Computed values

compound	space group	theory	softest optical mode frequency at q = 0 (negative if unstable) [cm⁻¹]
In8Au2CaSr	Pmm2	PET-OMat-S (machine-learned potential)	24.48